MgIn2GeN4 [No. 121] by r2SCAN → ωLO,max 722 cm-1